Computed values

cubic MgRh2Ge in #225, (110) face by r2SCAN → adsorption energy E_ads of N at the r2SCAN level 0.44 eV, adsorption energy E_ads of O at the r2SCAN level 0.36 eV, r²SCAN adsorption energy difference ΔE_N* − ΔE_O* 0.08 eV